First-principles data

- 2H-Se2W, Zr_W: HSE06 hybrid DFT (remark: less sure for a partly filled d or f shell; a lower state may be missing) trap level E_t − E_v (0/-) 0.24 eV, trap depth E_c − E_t (0/-) 1.27 eV
- 180° ferroelectric domain wall lying in the (21-30) plane of wurtzite MgS, IDB*, kink density 1 per 2.5 cells, wall displacement via kink migration, ε_xx = ε_yy = -3% with z along the polar axis: r2SCAN+rVV10 (remark: not checked against measurements) domain-wall energy 133.1 mJ/m², domain-wall migration barrier per unit area 96.0 mJ/m², zero-barrier field for rigid domain-wall motion at 0 K 25 MV/cm, polarization change from one side of the DW to the other 123.0 μC/cm2
- PH3 on α-quartz SiO2(0001) with 9.7 geminal silanols per nm², molecularly adsorbed at 0.70 per nm²: r2SCAN+rVV10 shortest adsorbate-surface P(ads)···Si(surf) contact (non-bonded) 3.82 Å, largest change in P-H bond length on adsorption -0.002 Å
- amorphous TiO2 with 4.1 OH per nm², reaction O-H* + HfCpCl3 → O-HfCl3* + CpH (HfCpCl3 = trichloro(cyclopentadienyl)hafnium), 1.46 nm² cell, gas at 10 Pa: transition-state theory on ωB97M-V//r2SCAN+rVV10 (remark: r2SCAN+rVV10 missed its lab check on sticking probabilities; one patch of a glass that a learned potential made; with estimated vibrations) log10 of the forward rate constant from the adsorbed state (s⁻¹) at 250 °C -1.3
- monoclinic HfO2 in P21/c, Co on Hf's site, net spin 2 μB at charge +1 and 3 μB at charge 0, in a metastable form at charge 0: HISS (remark: the same atoms are lower as another defect; the spin is unsure; a lower electronic state was found; the host also self-traps holes; such values missed their lab check) E_abs for hole photoemission to the valence band from q = +1 (vertical) 2.23 eV
- Ru (0001), bare, reaction CCTBA → C12H9Co2O6* + H* (by C-H scission; CCTBA = dicobalt hexacarbonyl tert-butylacetylene), 1.01 nm² of surface per supercell: RPBE//r2SCAN+rVV10 (remark: r2SCAN+rVV10 missed its lab check on barriers; the adsorbed molecule has a nearly broken bond) reaction barrier from the adsorbed state 0.25 eV
- H-capped silicon (100)-(2×1) surface, one H on each atom of the dimers, reaction SiH4 → SiH3* + H* (opening one of the surface's Si-Si bonds), 1.18 nm² surface unit cell, gas-phase pressure of 10 Pa: transition-state theory on r2SCAN+rVV10 (remark: this method missed its lab check on sticking probabilities) activation energy of the reaction from the adsorbed state, from the local Arrhenius slope at 250 °C 2.31 eV, log10 of the attempt frequency for reaction from the adsorbed state in s⁻¹ at 250 °C 12.2, log10 of the forward rate constant from the adsorbed state (s⁻¹) at 250 °C -10.1, log10 of the rate constant of the reverse reaction in s⁻¹ at 250 °C -9.6, log10 γ (γ = reaction probability per collision) at 250 °C -23.2
- Al in Fm-3m, no. 225, B step edge (close-packed, triangular microfacet) on the (111) face, unreconstructed, monatomic height: DFT (PBEsol) (remark: not checked against measurements; not resolved from the numerical error) step interaction parameter A (E_int/L = A/w² for step length L and terrace width w) -168 meV Å
- Hf0.5Zr0.5O2:Sc (Pca2₁, 6.25% cation-site substitution, 1.56% of O sites vacant for charge balance), (001) film, equibiaxial strain +1%, one SQS realization, cell contents Hf15Zr15Sc2O63: r2SCAN+rVV10 (remark: not checked against measurements) cell parameter a 5.293 Å, unit-cell parameter b 5.090 Å, lattice constant c 5.044 Å
- gaseous BaCl2, name: barium dichloride: ωB97X-D3(BJ) harmonic vibrational frequency of mode 1 of 3 (ascending order) 53 cm⁻¹, harmonic vibrational frequency of mode 2 of 3 (ascending order) 281 cm⁻¹, harmonic vibrational frequency of mode 3 of 3 (ascending order) 289 cm⁻¹
- Cu2O(100) with 5.6×10¹⁴ cm⁻² bridging OH (copper native oxide model), reaction O-H* + Mo(cht)(CO)3 → O-Mo(CO)3(cht·H)* (Mo(cht)(CO)3 = tricarbonyl(cycloheptatriene)molybdenum), 1.43 nm² of surface per supercell: HSE06-D3(BJ)//r2SCAN+rVV10 (remark: not checked against measurements) E(adsorbed products) − E(separated reactants) -0.44 eV
- β-N4Si3, Si_i, spin magnetic moments of 1 and 0 μB in charge states -3 and -4, respectively, metastable in charge state -4: HSE06 hybrid DFT (remark: an unsure charge correction; such energies were too low in their lab check) vertical photoionisation energy for electron release from charge state -4 0.87 eV, photon energy of vertical emission on hole capture at charge -4, if radiative 4.89 eV
- the gas-phase reaction Cu(Me-amd) → CuH + CH3NC(CH3)NCH2, Me-amd: N,N'-dimethylacetamidinate: RPBE//PBE0-D3(BJ) (remark: the same calculation in ωB97M-V missed its lab check on main-group barriers; the saddle lies below the separated products) ΔH‡_298 (single step) 29.6 kJ mol⁻¹
- N on O's site near the interface of amorphous SiO2 on amorphous InGaZnO4 (model 2), 1.8 Å into the amorphous SiO2 from interface 1: r2SCAN meta-GGA (remark: one site in one model; one charge is only metastable; the same calculation in HSE06 missed its lab check) thermodynamic charge-state transition energy (0/-1) measured from the valence band top of amorphous InGaZnO4 1.65 eV
- bare (111)-oriented iridium surface, surface Ir atom (bonded to 9 Ir, and to N of the adsorbate; 0.1 Å above the adsorbate-free surface's top heavy atom; one of 2 alike) beside intact adsorbed benzotriazole, surface coverage 0.98 nm⁻²: r2SCAN ΔSCF on r2SCAN+rVV10 geometries (remark: its lab check passed, but had no case like this) E_B(Ir 4f7/2) (E_F = 0, calibrated to one experimental line) 60.55 eV, ΔBE(Ir 4f7/2) vs. the substrate peak -0.26 eV, Ir 4f7/2 XPS shift due to initial-state effects, measured from the substrate's own peak -0.34 eV, Ir 4f7/2 core-level shift from the substrate line (final-state part only) 0.08 eV
- the gas-phase reaction Al(C2H5)2(CH3) → Al(C2H5)(CH3) + C2H5: a collision-limit estimate on PBE0-D3(BJ) with Lindemann falloff (remark: not checked against measurements) log k upper limit (base 10, k in s⁻¹) at 300 °C and 100 Pa N2 -8.0
- low-density amorphous InGaZnO4 (5.24 g/cm³), In atom (bonded to 4 O at 2.04 to 2.10 Å), sample 8, generated by quenching, no defect introduced: r2SCAN meta-GGA (remark: such values missed their lab check, which had only other elements; a learned potential made the glass) ¹¹⁵In nuclear quadrupole coupling constant (C_Q) -204 MHz, η_Q 0.79
- O on B's site beside Cl on N's site in free-standing monolayer h-BN: r2SCAN+rVV10 stable charge state at midgap Fermi level 0.00 e
- W (110), bare, reaction Hf(NMe2)4 → Hf(NMe2)3* + NMe2* (Hf(NMe2)4 = tetrakis(dimethylamido)hafnium) at a full inhibitor layer of acetylacetone (enol) (bound by Hacac → C5H7O2* + ½ H2; 2.7 per nm²), 1.48 nm² of surface per supercell: r2SCAN+rVV10 (remark: an unconfirmed saddle; the inhibitors move aside, over an unknown barrier) transition-state Bader charge of the reacting W atom 0.56 e, transition-state Bader charge of the reacting Hf atom 2.47 e, transition-state Bader charge of the reacting N atom -1.14 e
- Si2H6* → SiH3SiH2* + H* on Rh(111) precovered with 6.0 Cl/nm², slab area 1.01 × 10⁻¹⁴ cm² per cell: r2SCAN+rVV10//rev-vdW-DF2 (remark: the same calculation in rev-vdW-DF2 missed its lab check on clean surfaces' barriers; a bond is so stretched that an adsorbate may be little more than its pieces; an adsorbed state may be short-lived; the saddle has no imaginary mode on a rigid slab; the saddle is mainly another motion than the bond's breaking; the slab's lower magnetic state isn't used) reverse reaction barrier with respect to separately adsorbed products 3.55 eV
- the transition state of the gas-phase ligand exchange Ir(CH2CHCH2)(CO)3 + BH3 → IrH(CO)3 + BH2CH2CHCH2, singlet path: ωB97X-D3(BJ) imaginary-mode wavenumber (magnitude) 260 cm⁻¹, internuclear distance R(Ir–B) of the additional bond between the two reactant fragments 2.57 Å, MBO(Ir–B) for the additional bond between reactants 1 and 2 0.20, Hirshfeld group charge Q of the atoms originating from the first reactant 0.16 e
- amorphous In-Ga-Zn oxide (In:Ga:Zn = 4:2:3), O atom (bonded to 2 Ga and 1 Zn at 1.80 to 1.98 Å), defect-free, quenched sample 3: r2SCAN meta-GGA (remark: such values missed their lab check; a learned potential made the glass) oxygen-17 quadrupolar coupling C_Q 5.41 MHz, η_Q 0.68
- adsorbed HN(CH3)2 on Al-terminated Al3Ti(110): rev-vdW-DF2 (remark: this method missed its lab check on binding energies) adsorption free energy in the harmonic approximation at 200 °C and 10 Pa 0.15 eV, adsorption free energy in the harmonic approximation at 300 °C and 10 Pa 0.40 eV, adsorption free energy in the harmonic approximation at 400 °C and 10 Pa 0.64 eV
- amorphous indium gallium oxide with an atomic In:Ga ratio of 3:1, O atom (bonded to 4 Ga; 3.19 Å from the defect) at interstitial H (charge +1; as a hydroxyl; nearest metals In at 2.4 Å, Ga at 2.6 Å, In at 2.7 Å, In at 2.9 Å and Ga at 3.2 Å): LAK on r2SCAN geometries (remark: such values missed their lab check; a learned potential made the glass) oxygen-17 quadrupolar coupling C_Q 2.65 MHz
- Cu2Sn2Sr in C2/m, no. 12, r2SCAN-relaxed structure, b < c < a: r2SCAN with spin–orbit coupling average Fermi velocity 7.67 ×10⁵ m/s
- amorphous In-Ga-Zn oxide (In:Ga:Zn = 2:3:1), O atom (bonded to 2 In, 1 Ga and 1 Zn at 1.95 to 2.26 Å), defect-free, quenched sample 2: LAK on r2SCAN geometries (remark: such values missed their lab check; a learned potential made the glass) oxygen-17 quadrupolar coupling C_Q 2.35 MHz
- bixbyite In2O3 in Ia-3, no. 206, N_O–Ge_In pair, charge 0, on the In site with 6 O at 2.18 Å, atom: In with 1 N at 2.15 Å and 5 O at 2.15 to 2.26 Å, 2.1 Å from the defect: r2SCAN ΔSCF (remark: such values missed their lab check, which had only other elements) In 3d XPS chemical shift vs. the equivalent site in the defect-free crystal -0.27 eV, In 3d XPS chemical shift vs. the mean of all indium sites in the defect-free crystal -0.26 eV, In 3d BE shift due to initial-state effects, relative to the same lattice site in the pristine bulk -0.16 eV, screening contribution to the In 3d binding-energy shift with respect to the corresponding site in the pristine crystal -0.11 eV
- amorphous HfO2 sandwiched between W(110) electrodes with 6.2 additional O atoms/nm², W atom (bonded to 3 O at 2.09 to 2.23 Å and 4 W at 2.74 to 3.27 Å; in the electrode's outer plane) in a stack: PBEsol ΔSCF on r2SCAN geometries (remark: atoms' shifts narrowly missed their lab check; one small model of the interface; the stack has a lower, rebuilt form) E_B(W 4f7/2) relative to E_F, calibrated to one measured peak 31.76 eV, ΔBE (W 4f, vs. electrode-interior mean) 0.63 eV, W 4f core-level shift in the initial-state approximation, referenced to the mean line inside the electrode 0.79 eV, final-state term of ΔE_B(W 4f) relative to the mean E_B in the electrode interior -0.16 eV
- P21/c ZrO2 with 6.25% of the cations replaced by Al, charge-balanced by O vacancies at 1.56% site concentration, epitaxially strained to the (111) plane of the polar phase at +3% biaxial strain, in its own lowest-energy orientation, single Zr30Al2O63 SQS: r2SCAN+rVV10 cell volume normalised by the number of cation sites 34.08 Å^3, average in-plane stress (positive = tensile, negative = compressive) -0.2 GPa
- single gas-phase pair of neutral Br atoms, head-on approach along the lowest potential curve found, at the stated c.m. energy: scalar-relativistic r2SCAN (remark: not checked against measurements) closest-approach distance at 1 eV 1.836 Å, closest-approach distance at 3 eV 1.754 Å, closest-approach distance at 10 eV 1.592 Å, closest-approach distance at 30 eV 1.381 Å, closest-approach distance at 100 eV 1.105 Å, closest-approach distance at 300 eV 0.844 Å
- amorphous porous organosilicate (SiCOH) with a 2:3 molar ratio of methyl groups to silicon (Si27C18O45H54 structural model), reaction Si-CH3 + H2O → Si-OH + CH4 of one molecule with one Si-CH3 bond, at one 1.84 Å Si–C linkage selected for a low-energy final state, target Si bonded to 3 O and 1 C, leaving C to 3 H and 1 Si, with Si–C–X angles of 110°, 111° and 111°: r2SCAN on r2SCAN+rVV10 geometries (remark: barely checked against measurements; the glass is a bond-switching model; probably about 0.2 eV too low, to judge by coupled cluster on molecules) relative TS energy ΔE_TS (w.r.t. the gas-phase reactant and guest-free glass) 1.90 eV, reaction barrier measured from the molecule's most stable state beside the bond 2.01 eV
- the gas-phase ligand exchange Co(CH2CHCH2)(CO)3 + Zn(C2H5)2 → Co(C2H5)(CO)3 + Zn(CH2CHCH2)(C2H5): ωB97X-D3(BJ) activation entropy at 298 K and 1 bar relative to the separated reactants on the singlet surface -196.2 J/(mol K), ΔE_ZPE (singlet TS minus separated reactants) 3.9 kJ mol⁻¹